Calculated properties

AgAu5In [C2/c, No. 15] was studied in r2SCAN meta-GGA, where its ΔEf equals -0.1 eV/atom.
Li5CoF8 [Cmmm] was studied in r²SCAN+U, where its me* equals 16.00 mₑ.
Within r²SCAN+rVV10 shifted to the HSE06 gap, AgCaLaSe3 [P21/m, No. 11] is found to have a refractive index at 589 nm at 37° to the c axis of 2.83, a refractive index for 589 nm light polarised at an angle of 26° to the a-axis of 2.87 and a n (E ∥ b, λ = 589 nm) of 2.89.
Rb3Ti2Br9 [Cmc21] was studied in r²SCAN+U+rVV10, where its mean Bader atomic volume of rubidium equals 29.2 Å3, its mean Bader atomic volume of titanium equals 10.3 Å3 and its mean Bader atomic volume of bromine equals 37.1 Å3.
Within r²SCAN+rVV10, Cs4O4Sn [P21/c, No. 14] is found to have a K/μ of 2.89, a longitudinal sound velocity vL of 2.83 km/s, a vt of 1.38 km/s, a Debye-averaged speed of sound of 1.55 km/s, a ΘD of 157 K and a minimum lattice thermal conductivity of 0.36 W m-1 K-1.
Within r2SCAN meta-GGA, C15 Fe2Ti [Fd-3m, No. 227] is found to have a shortest Fe–Fe bond length of 2.41 angstrom and a distance between the nearest titanium and iron atoms of 2.83 angstrom.
Within r2SCAN meta-GGA, cubic lutetium dihydride is found to have a mean Bader effective charge QB of Lu of 1.68 e and a mean Bader effective charge QB of H of -0.84 e.
BiO5PV [P-1, No. 2] was studied in r²SCAN+U, where its computed direct band gap equals 1.44 eV and its computed band gap in the presence of spin-orbit coupling equals 1.12 eV.
Ni6AgAl [P4/mmm] was studied in r2SCAN meta-GGA, where its volume per atom equals 12 Å^3/atom.
Within r²SCAN + spin-orbit coupling, hafnium pyroarsenate [P21/c, No. 14] is found to have a valence-band spin splitting of 0.00 meV, a VB spin-splitting coefficient α of 0.00 eV Å, a conduction-band spin splitting of 0.00 meV and a linear spin-splitting coefficient of the conduction band of 0.00 eV Å.
C2S2ScZr3 [P3m1, No. 156] was studied in r2SCAN meta-GGA, where its computed band gap Eg equals 0.0 eV.
C10H12Cu2N10O2 [P21/c, No. 14] was studied in HSE06 hybrid DFT, where its computed direct band gap equals 4.02 eV.
Within r2SCAN meta-GGA, GaMg6Zn2 [Immm, No. 71] is found to have a resistivity–mean free path product along the worst axis of 15.1 ×10⁻¹⁶ Ω m².
As4Ir3La2Mg [P-4m2, No. 115] was studied in r2SCAN meta-GGA, where its Im ε_inter at ħω = 0.5 eV equals 42, its Im ε_inter at ħω = 0.75 eV equals 23, its Im ε_inter at ħω = 1 eV equals 26, its Im ε_inter at ħω = 1.25 eV equals 18, its Im ε_inter at ħω = 1.5 eV equals 13 and its Im ε_inter at ħω = 2 eV equals 11.
CoIn3La8 [P63mc, No. 186] was studied in r2SCAN meta-GGA, where its In 5s orbital occupancy per atom equals 1.2, its indium 5s band centre (filled states only, Fermi level at zero) equals -5.38 eV, its In 5p orbital occupancy per atom equals 2.2 and its indium 5p band centre (filled states only, Fermi level at zero) equals -1.36 eV.
Within r2SCAN meta-GGA, LaAsSe3 [Pnma] is found to have a m*h,∥c of 0.35 mₑ, a mh* along b of 0.40 mₑ and a mh* along a of 0.47 mₑ.
Ag2Cl5Cu2 [P21/m, No. 11] was studied in r²SCAN+U+rVV10, where its mean Bader atomic volume of silver equals 18.7 Å3, its mean Bader atomic volume of copper equals 13.1 Å3 and its mean Bader atomic volume of chlorine equals 24.7 Å3.
Within HSE06 hybrid DFT, BiLa6Sb5 [C2/m, No. 12] is found to have a computed band gap Eg of 0.0 eV.
C12H10Cl2N6S2Zn [C2/c, No. 15] was studied in r²SCAN+rVV10 shifted to the HSE06 gap, where its n (E ∥ b, λ = 589 nm) equals 1.90, its refractive index for 589 nm light polarised at an angle of 26° to the a-axis equals 1.90 and its refractive index at 589 nm at 38° to the c axis equals 2.29.
Within r2SCAN meta-GGA, AuNb5Ti6 [Immm, No. 71] is found to have a bulk modulus B of 115 GPa.
Cu4Sb2Sr [R-3m, No. 166] was studied in r2SCAN meta-GGA, where its reflectivity at 450 nm equals 46 %, its reflectivity at 550 nm equals 48 %, its reflectivity at 633 nm equals 46 % and its reflectivity at 650 nm equals 46 %.
CMoW [P21/c, No. 14] was studied in r2SCAN meta-GGA, where its mean Bader effective charge QB of W equals 0.86 e, its mean Bader effective charge QB of Mo equals 0.81 e and its mean Bader effective charge QB of C equals -1.67 e.
Within r2SCAN meta-GGA, Hf2MgZr2 [C2/c, No. 15] is found to have an unsigned quadrupole coupling constant (QCC) of Hf of 808 MHz, a Hf NQR frequency ν_NQR (highest line) of 155 MHz, an EFG Vzz (Zr) of 3.32 ×10²¹ V/m², a Zr quadrupolar asymmetry parameter ηQ of 0.94, an unsigned quadrupole coupling constant (QCC) of Zr of 14.1 MHz and a Zr NQR frequency ν_NQR (highest line) of 3.78 MHz.
Within r²SCAN+rVV10, FI5Tl6 [C2/m, No. 12] is found to have an energy above the convex hull of 52 meV per atom, an atomisation energy per atom of 2.72 eV/atom, a calculated density of 7.10 g/cm3 and a formation energy with SOC of -0.784 eV/atom.
CoMgSb [P4/nmm, No. 129] was studied in r2SCAN meta-GGA, where its normalized volume derivative of the magnetic moment, (V/M)(dM/dV) equals 2.17 and its bulk modulus B equals 79.3 GPa.
Fr2HfS3 [Cmcm, No. 63] was studied in r²SCAN+rVV10 shifted to the HSE06 gap, where its photon energy hν at the 1 per micron onset of direct absorption equals 2.99 eV, its computed optical absorption onset relative to Eg equals 0.00 eV, its photon energy hν at the 10 per micron onset of direct absorption equals 3.09 eV, its direct-transition absorption coefficient α(589 nm) equals 0.00 per μm and its η_max of an ideal 0.5 μm thick solar cell (direct transitions only) equals 4.6 %.
Within r2SCAN meta-GGA, Cd2F9K3Li [P-3m1, No. 164] is found to have a mean Bader effective charge QB of K of 0.91 e, a mean Bader effective charge QB of Li of 0.92 e, a mean Bader effective charge QB of Cd of 1.57 e and a mean Bader effective charge QB of F of -0.75 e.
Within r2SCAN meta-GGA, AlMgRh4Zn2 [P4/mmm, No. 123] is found to have an electronic density of states at the Fermi level N(EF) of 0.37 per eV per atom.
Within r2SCAN meta-GGA, Ga4Mg4Sr3 [Immm, No. 71] is found to have a wavelength of the dip in reflectivity of 540 nm and a dip reflectivity R_dip of 43 %.
Within r2SCAN meta-GGA, Ca3Ni2Sn3 [C2/m, No. 12] is found to have an energy width ΔE of the hyperbolic window of 0.00 eV and an avg. Im ε_inter for λ from 800 to 2500 nm of 32.
Within r2SCAN meta-GGA, Rh4Ir2Pd [R-3m] is found to have an electronic density of states at the Fermi level N(EF) of 1.25 per eV per atom.
BiF6Pd [Fm-3m, No. 225] was studied in r2SCAN meta-GGA, where its absolute value of the spin moment μS at the Pd site (SOC included) equals 0.76 Bohr magnetons and its net spin moment μS from a spin-orbit calculation equals 0.99 μB per formula unit.